{"formula": "atomistic model 3 of SiO2 on the (001) surface of silicon", "case": "Si atom (bonded to 3 Si at 2.35 to 2.49 Å; 2.0 Å from the defect's centre; 7.8 Å into the Si from the interface) at a Si vacancy (charge 0; 8.8 Å into the Si from the interface) in a stack", "xc": "PBEsol ΔSCF on HSE06 geometries", "remark": "atoms' shifts narrowly missed their lab check; one small model of the interface; the frozen core made Si's shifts 12% too large in test molecules", "final-state relaxation part of the Si 2p chemical shift vs. the average line inside defect-free silicon [eV]": -0.42}